Crystal & Symmetry & System & Theory & Remark & Result \\
\hline
strontium rhodium silver antimonide (Sr$_{2}$Rh$_{4}$AgSb$_{3}$) & P$\bar{4}$m2 & gold substituting for rhodium (site 1 of 3), 1 in 16 & DFT-r2SCAN & - & density of states N(E) averaged over approximately E$_{F}$ ± 0.4 eV 0.633 states/eV per atom \\
Sr$_{4}$SbTe$_{3}$ & Pm$\bar{3}$m & neutral strontium vacancy (next to 6 Te), 32-atom cell & WC & - & density of states N(E) averaged over approximately E$_{F}$ ± 0.4 eV 0.807 states/eV per atom \\
WPO5 & C2/c & S substituting for P, 1 in 4 & DFT-r2SCAN & - & density of states N(E) averaged over approximately E$_{F}$ ± 0.4 eV 0.419 states/eV per atom \\
intermetallic Ti$_{2}$MnIn & P4/mmm & mercury substituting for indium, 1 in 8 & DFT-PBEsol & - & density of states N(E) averaged over approximately E$_{F}$ ± 0.4 eV 0.622 states/eV per atom \\
hafnium cobalt nickel silicide (Hf$_{2}$CoNi$_{2}$Si$_{4}$) & P3m1 & - & DFT-PBEsol & - & density of states N(E) averaged over approximately E$_{F}$ ± 0.4 eV 0.536 states/eV per atom \\
calcium manganese iridium phosphide (Ca$_{2}$MnIr$_{4}$P$_{3}$) & P$\bar{4}$m2 & - & r2SCAN+rVV10 & not the ground state & density of states N(E) averaged over approximately E$_{F}$ ± 0.4 eV 0.447 states/eV per atom; spin polarization around the Fermi energy 4.79 %; maximum local spin moment 3.683 Bohr magnetons \\
intermetallic Zr$_{4}$NiGa & I422 & neutral nickel antisite on the zirconium site, 24-atom cell & HSEsol & - & density of states N(E) averaged over approximately E$_{F}$ ± 0.4 eV 0.798 states/eV per atom \\
hafnium tantalum selenide (HfTaSe) & P4/nmm & - & HSE06+D3(BJ) & - & density of states N(E) averaged over approximately E$_{F}$ ± 0.4 eV 0.433 states/eV per atom \\
Pt$_{4}$Se$_{3}$S & Pm$\bar{3}$m & - & DFT-r2SCAN & - & density of states N(E) averaged over approximately E$_{F}$ ± 0.4 eV 0.474 states/eV per atom; G$_{H}$ 39.08 GPa; Young's modulus (Voigt–Reuss–Hill average) 107.8 GPa; ν$_{H}$ 0.380; polycrystalline longitudinal elastic wave velocity v$_{l}$ 4.032 km/s; v$_{t}$ (polycrystal) 1.775 km/s \\
intermetallic SrCa$_{3}$Cu$_{4}$ & P3m1 & nickel substituting for copper (site 2 of 4), 1 in 16 & DFT-PBEsol & - & density of states N(E) averaged over approximately E$_{F}$ ± 0.4 eV 0.620 states/eV per atom \\
iridium indium boride (Ir$_{3}$InB) & Pm$\bar{3}$m & neutral boron vacancy, 40-atom cell & DFT-HSE06 & - & density of states N(E) averaged over approximately E$_{F}$ ± 0.4 eV 0.296 states/eV per atom \\
Ti2Rh9Zn & P4/mmm & - & HISS & - & density of states N(E) averaged over approximately E$_{F}$ ± 0.4 eV 0.540 states/eV per atom \\